| crystal | space group | case | method | remark | result |
|---|---|---|---|---|---|
| LaYO3 | Imma | biaxial ε_∥ = +1%, (100) plane | r²SCAN | - | m_h* (harmonic average over directions) 1.105 mₑ; strain energy E_s 2.443 meV/atom; average in-plane stress (σ_xx + σ_yy)/2 (tensile > 0) 2.699 GPa |
| CrFe5Zn2 | I4/mmm | - | PET-OMat-S (machine-learned potential) | - | softest optical mode frequency at q = 0 (negative if unstable) 130.5 cm⁻¹ |
| TaIrCu4 | F-43m | - | SevenNet-l3i5 (machine-learned potential) | - | cell volume per atom 12.8 Å³/atom |
| Sn2PtS6 | C2/m | - | r2SCAN+D3(BJ) | - | m_h* (harmonic average over directions) 0.843 mₑ |
| Rb2SnPo2 | Ibam | - | N12 | - | electron effective mass 0.78 mₑ |
| GeSe2 | I-42d | external pressure of 8 GPa | PET-MAD-S 1.6 (machine-learned potential) | - | cell volume per atom 22.1 Å³/atom |
| LuCu2Al3 | P6/mmm | - | GGA-PBEsol | - | softest optical mode frequency at q = 0 (negative if unstable) 106.6 cm⁻¹ |
| orthorhombic InVO4 | - | biaxial ε_∥ = +3%, (001) plane | r²SCAN | doubtful | electron effective mass 2.14 mₑ |
| Ga4AlAs3Sb2 | Imm2 | external pressure of 1 GPa | HLE16 | - | m_h* (harmonic average over directions) 0.104 mₑ |
| Ti5C2N3 | Immm | - | PBEsol+DMFT | - | maximum long-time d-shell magnetic moment in the paramagnetic phase 0.110 Bohr magnetons; max. instantaneous d moment 1.473 Bohr magnetons; effective mass enhancement 1.141 |
| Ba3Ag2P4 | C2/m | - | WC | doubtful | density of states within about 0.2 eV of the Fermi energy 0.324 states/eV per atom |
| Ag4Sn | C2/m | - | optB88-vdW | - | computed electronic band gap 0.00 eV |